Calculated properties

compound & symmetry & case & method & remark & bulk modulus [GPa] & experiment \\
\hline
YGa3 & Pm-3m & on the lattice of YAl3 & optB88-vdW & - & 69 & - \\
Au2ZnO4 & I4_1/amd, #141 & - & PBEsol & - & 79 & - \\
Nb2Co3Ag & R-3m & - & MACE-MPA-0 (machine-learned potential) & - & 182 & - \\
PtCoPd & Imm2, #44 & - & PET-OMat-S (machine-learned potential) & - & 175 & - \\
titania (TiO2) & P6_222, #180 & - & PBEsol & - & 80 & TiO2 (rutile, P42/mnm): bulk modulus 224 GPa \\
Sr5In4Al & P4/mmm & - & SevenNet-l3i5 (machine-learned potential) & - & 28 & - \\
ordered Sn0.5Si0.5O2 & P2_1, #4 & - & rigid-ion Morse (force field) & doubtful: it relaxed to a cell whose proportions differ from the given one's by over 8% & 23 & - \\
Ta3V3N4 & P4mm, #99 & - & PET-OMat-S (machine-learned potential) & - & 292 & - \\
Bi3Sb5 & R3m, #160 & - & SevenNet-l3i5 (machine-learned potential) & - & 39 & - \\
TiMoN2 & P63/mmc & - & r2SCAN & - & 325 & - \\
MnFePdNi & P3m1 & - & MACE-MPA-0 (machine-learned potential) & - & 115 & - \\
Mg2PI & R3m, #160 & - & PET-OMat-S+D3(BJ) (machine-learned potential) & - & 28 & - \\